Calculated properties

NbCo3 [P63mc]; r2SCAN+D3; formation energy 0.0 eV/atom [measured: NbCo3 (phase not stated): formation enthalpy -14.1 kcal/mol (298 K)]
UN [Fm-3m]; MS2; formation energy -1.2 eV/atom [measured: formation enthalpy -290.8 kJ/mol (rock-salt)]
ZnSnSb2 (zinc tin antimonide) [I-42d]; BLYP; formation energy -0.1 eV/atom
pyrite-type osmium diselenide; AM05; formation energy -0.2 eV/atom [measured: formation enthalpy -28.7 kcal/mol (298 K)]